{"compound": "4H-silicon carbide", "system": "carbon–silicon divacancy (V_C–V_Si), 4H host, -1 charge state, spin-1/2 center at quasi-cubic C and Si sites, symmetry close to Cs", "method": "r²SCAN on HSE06 geometries", "N↑ − N↓ summed over all C atoms [electrons]": 0.98, "N↑ − N↓ summed over all Si atoms [electrons]": 0.02}